Within MACE-MPA-0 (machine-learned potential), ZrMnGe (I4/mmm) is found to have a heat of formation of -0.58 eV atom⁻¹. VIn₂AlO₆ (R3) was studied in DFT-LDA (remark: doubtful: it includes the strain energy of another functional's geometry), where its heat of formation equals -2.39 eV atom⁻¹. Within MACE-MPA-0 (machine-learned potential), SnGe₂O₃ (P2₁/m) (remark: doubtful: it includes the strain energy of another functional's geometry) is found to have a heat of formation of -1.18 eV atom⁻¹. Within HSE06+D3(BJ), Bi₂In₂Sb₂Te₉ (C2/m) (remark: doubtful: it includes the strain energy of another functional's geometry) is found to have a heat of formation of -0.22 eV atom⁻¹. Within PET-OMat-S+D3(BJ) (machine-learned potential), ordered CdS₀.₂Te₀.₈ (Imm2) is found to have a heat of formation of -0.41 eV atom⁻¹. Within rSCAN, ordered CdSe₀.₅Te₀.₅ (Pmmn) (remark: doubtful: it includes the strain energy of another functional's geometry) is found to have a heat of formation of -0.49 eV atom⁻¹. Within DFT (r2SCAN), ZnAlInS₂Te₂ (C2) is found to have a heat of formation of -0.75 eV atom⁻¹. SrNiGa6 (P4/mmm) was studied in MACE-MPA-0 (machine-learned potential), where its heat of formation equals -0.39 eV atom⁻¹.